PBEsol+DMFT gives C7 Ge5 Ti2 (space group No. 160) (biaxially strained by -2.4% in the (0001) plane) a calculated band gap of 0.61 eV.
MS-PBEl gives InSbO₄ (indium antimonate) (space group No. 216) a calculated band gap of 1.83 eV.
HSE06 gives AgZnSn (space group F-43m) a calculated band gap of 0.00 eV.
PBEsol+SOC predicts that GdNi₂B₂C (gadolinium nickel borocarbide) (space group No. 139) has a calculated band gap of 0.00 eV.